At the GGA-PBEsol level, PtNi in Pmmn shows a density of 16.30 g/cm^3, an average nearest-neighbour interatomic distance of 2.511 Å, a lattice parameter along the a axis of 2.671 Å, a b-axis length of 3.688 Å, a c-axis lattice parameter of 5.250 Å and a ⟨dNN⟩ (Pt site, 12-fold coordination) of 2.656 Å.
According to rigid-ion Morse (force field), MgZnO2 in Pmn21 (-0.8% biaxial strain in the (001) plane) has an energy difference ΔE with respect to the unstrained lattice of 0.739 meV/atom and an average in-plane stress (tensile positive) of -1.275 GPa.
According to SevenNet-l3i5 (machine-learned potential), In2Ga3AlN6 in Cm has a heat of formation of -0.4 eV per atom.
At the GGA-PBE level, Ni4GeSi in C2/m (on the lattice of Pt4GeSi) shows a density of states within about 0.2 eV of the Fermi energy of 0.608 states/eV per atom.
At the GGA-PBEsol level, Pb4HfZrSn2O12 in Amm2 (+0.5% biaxial strain in the (100) plane) shows a lattice parameter along the a axis of 8.137 Å, a b-axis length of 8.245 Å, a c-axis lattice parameter of 8.398 Å, a density of 9.005 g/cm^3, an average nearest-neighbour interatomic distance of 2.128 Å and a shortest bond length from O to its first coordination sphere of 1.980 Å.
At the GGA-PBEsol level, HfMoCN in P3m1 (-3% biaxial strain in the (0001) plane) shows an atomic volume of 10 Å3/atom.
At the r2SCAN meta-GGA level, hexagonal La2O3 in P-3m1 (+1.6% biaxial strain in the (0001) plane, other dimensions held) shows an average nearest-neighbour interatomic distance of 2.468 Å, a shortest bond length from La to its first coordination sphere of 2.395 Å and a maximum first-shell bond length around lanthanum of 2.759 Å.
According to r2SCAN+D3(BJ)-ATM, a sheet of TiSTe (on the lattice of HfSTe) (remark: doubtful) has an ionisation energy of 5.2 eV.
According to GGA-PBE, SnGe4SiN8 in C2/m (+2.4% biaxial strain in the (010) plane) has a lattice parameter along the a axis of 10.48 Å, a b-axis length of 5.845 Å, a c-axis lattice parameter of 6.096 Å, a density of 5.961 g/cm^3, an average nearest-neighbour interatomic distance of 1.971 Å and a shortest bond length from Sn to its first coordination sphere of 2.132 Å.
According to r2SCAN meta-GGA, FeSe (iron selenide) in Fm-3m (at 3 GPa) has a theoretical VBM–CBM gap of 0.0 eV.
At the GGA-PBE level, Co2Ni2PbGe in P3m1 shows a density of states within about 0.2 eV of the Fermi energy of 0.912 states/eV per atom.
According to r2SCAN+rVV10, Sr2Pb2O3S in Fmm2 (-1.6% biaxial strain in the (001) plane) has a theoretical direct gap Eg,dir of 1.161 eV.
According to WC, SrCaPI in P4/mmm has a heat of formation of -1.4 eV per atom.
According to r2SCAN meta-GGA, MgAu2P in Pnma (on the lattice of MgNi2P) has a density of states within about 0.4 eV of the Fermi energy of 0.265 states/eV per atom.
According to r2SCAN meta-GGA, Ta2NbCo9 in P4/mmm (at 10 GPa) has a density of states within about 0.4 eV of the Fermi energy of 0.919 states/eV per atom.
According to GGA-PBE, AgCu2In in F-43m has a density of states within about 0.2 eV of the Fermi energy of 0.277 states/eV per atom and a Fermi velocity averaged over the Fermi surface of 12.61 10⁵ m/s.